Computed values

tetragonal Te4Zr5 (101) surface (I4/m, No. 87), d_slab = 14.3 Å by HSE => E_vac − E_F 3.40 eV
AsInS3, Ti-on-As substitution in a sheet, 1-in-4 replacement by LDA (remark: doubtful) => E_vac − E_F 5.45 eV
hexagonal Ca2IrMg3 (10-10) surface (P63/mmc, No. 194), d_slab = 10.2 Å by GGA-PBEsol => E_vac − E_F 2.98 eV
rhombohedral Ag2BaIn4Pd (10-10) surface (R-3m, No. 166), d_slab = 4.0 Å by r²SCAN => E_vac − E_F 3.78 eV
cubic F6PdSb (001) surface (Fm-3m, No. 225), d_slab = 4.2 Å by MGGAC => E_vac − E_F 6.58 eV
TaCrB4 (P6/mmm), (11-20) surface, 7.6 Å film by GGA-PBEsol => E_vac − E_F 5.05 eV
monoclinic Rh2Y2Zn (100) surface (C2/c, No. 15), d_slab = 14.3 Å by HSE => E_vac − E_F 3.33 eV
tetragonal Ag4Mg5Pd (101) surface (P4/mmm, No. 123), d_slab = 12.7 Å by r2SCAN+SOC => E_vac − E_F 3.70 eV
TiWP2 (P-3m1), (11-20) surface, 11.2 Å film by HSEsol => E_vac − E_F 4.49 eV
orthorhombic CuPt2 (001) surface (Pnma, No. 62), d_slab = 8.1 Å by r²SCAN => E_vac − E_F 5.12 eV
rhombohedral Ag3Ga2 (0001) surface (R-3, No. 148), d_slab = 10.7 Å by GGA-PBEsol => E_vac − E_F 4.05 eV
LaYAgCu (F-43m), (110) surface, 5.1 Å film by r2SCAN+SOC => E_vac − E_F 2.91 eV
cubic GaIn8Pt3 (111) surface (Pm-3m, No. 221), d_slab = 3.7 Å by rev-vdW-DF2 => E_vac − E_F 4.27 eV
monoclinic CSi2 (010) surface (P2/m, No. 10), d_slab = 7.7 Å by HSE => E_vac − E_F 4.55 eV
tetragonal AgAlRuTi (100) surface (I-4m2, No. 119), d_slab = 7.5 Å by AM05 => E_vac − E_F 3.85 eV
monoclinic MoN6Sc5 (010) surface (C2/m, No. 12), d_slab = 4.7 Å by rev-vdW-DF2 => E_vac − E_F 2.86 eV
cubic CuSbSn (110) surface (F-43m, No. 216), d_slab = 4.6 Å by GGA-PBEsol => E_vac − E_F 4.43 eV
tetragonal Cu4Pt5W (110) surface (P4/mmm, No. 123), d_slab = 7.8 Å by r²SCAN => E_vac − E_F 5.12 eV
monoclinic CaSe3Sn2 (010) surface (C2/m, No. 12), d_slab = 6.3 Å by HSE (remark: doubtful) => E_vac − E_F 4.73 eV
monoclinic C3Ti2Zr2 (010) surface (C2/m, No. 12), d_slab = 4.8 Å by HSE => E_vac − E_F 3.09 eV
ZrNi2Ge3 (I4/mmm), (101) surface, 7.7 Å film by SOGGA => E_vac − E_F 4.70 eV
tetragonal Au2RhY (100) surface (I-4m2, No. 119), d_slab = 6.2 Å by r²SCAN => E_vac − E_F 3.82 eV
cubic AuGaZr (110) surface (F-43m, No. 216), d_slab = 8.8 Å by r²SCAN => E_vac − E_F 3.94 eV
RhAuCuZn (F-43m), (110) surface, 8.5 Å film by HSE12s (remark: doubtful) => E_vac − E_F 4.71 eV
tetragonal Mo4Si3V (101) surface (I4/mcm, No. 140), d_slab = 6.4 Å by GGA-PBEsol => E_vac − E_F 4.40 eV
beta-Cr2N (10-10) surface, d_slab = 4.1 Å by LDA => E_vac − E_F 4.08 eV [observed: Cr2N (P-31m): work function 3.45 eV (film, 298 K, ion-plasma coating on steel, glow-discharge cleaned, contact potential difference)]
trigonal Cu2LaSi2Y (11-20) surface (P-3m1, No. 164), d_slab = 8.3 Å by MS-PBEl (remark: doubtful: the cells may differ in a second way, such as a distortion that only some of them made, so their differences needn't come from the stated change) => E_vac − E_F 3.33 eV
WRu4Al3 (I4/mmm), (100) surface, 10.6 Å film by r²SCAN => E_vac − E_F 4.88 eV
La2In (Pnma), (001) surface, 19.5 Å film by HSE12 => E_vac − E_F 3.26 eV
tetragonal CrV8 (100) surface (I4/mmm, No. 139), d_slab = 13.3 Å by LDA => E_vac − E_F 4.06 eV
MnNiS4 (C2/m), sheet, 1 layer by LDA => E_vac − E_F 6.05 eV
monoclinic Au2PdZn6 (100) surface (C2/m, No. 12), d_slab = 8.3 Å by mBEEF => E_vac − E_F 4.30 eV